RPBE ΔSCF on r2SCAN+rVV10 geometries gives a surface Pt atom (bonded to 9 Pt, and to O of the adsorbate; 0.1 Å above the adsorbate-free surface's top heavy atom) beside intact adsorbed acetic acid on clean Pt(111) (coverage 0.94 per nm²) a Pt 4f7/2 BE (vs. EF, one-point calibration to experiment) of 71.06 eV and a Pt 4f7/2 relative binding energy (substrate line set to zero) of 0.00 eV.